DFT results

With PET-OMat-S (machine-learned potential), we obtain for the (001) facet of ε-FeSi-type nickel monosilicide (8.9 Å thin film) a specific surface energy of 0.84 J/m².

With PBE, we obtain for the (010) surface of Hf2TiCN2 (Imm2) (6.8 Å film) a specific surface energy of 1.45 J/m².

With PBE, we obtain for the (110) facet of Mo1 N1 W1 (Imma) (4.5 Å thin film) a specific surface energy of 2.66 J/m².

Calculations on the (100) surface of Sc3GaN4 (I4/mmm) (4.5 Å film) with PBE yield a specific surface energy of 0.93 J/m².

With PBEsol, we obtain for the (010) facet of Al4 Ta1 Ti1 (Amm2) (9.7 Å thin film) a specific surface energy of 1.96 J/m².

With SevenNet-l3i5 (machine-learned potential), we obtain for the (010) facet of Ni1 Pd1 Te4 (C2/m) (4.0 Å thin film) a specific surface energy of 0.26 J/m².

Calculations on the (100) facet of Ir1 O4 Rh1 (Cmmm) (9.6 Å thin film) with PBE yield a specific surface energy of 1.51 J/m².

Calculations on the (100) facet of aluminum orthotantalate (AlTaO4) (C2/m) (17.4 Å thin film) with LDA (remark: doubtful: it includes the strain energy of another functional's geometry) yield a specific surface energy of 1.81 J/m².